DFT results

r2SCAN+U gives F$_{4}$KMo in P4/mmm a V/N of 18.6 Å^3/atom.
r²SCAN predicts that HfK$_{2}$Sb$_{2}$ in Ibam has a net magnetic moment μ of 0.00 μB/atom.